- wurtzite gallium nitride, B(Ga)-N(i) associate, charge +2, spin 1/2, about Cs symmetry, nucleus: Ga with 4 N at 1.91 to 1.94 Å, 4.05 Å from the atom with the most spin: DD-PBE0 on HSE06 geometries (remark: the isotropic part lacks core polarization) isotropic hyperfine parameter a(⁶⁹Ga) 17.5 MHz, dipolar hyperfine coupling T(⁶⁹Ga) (A∥ = A_iso + 2T) 2.03 MHz